Simulation summary

MACE-MPA-0 (machine-learned potential) run on KVO2 (#123) finished: K0 = 112 GPa
LDA run on Fe2Ni (#164) finished: total magnetic moment per atom = 1.92 μB/atom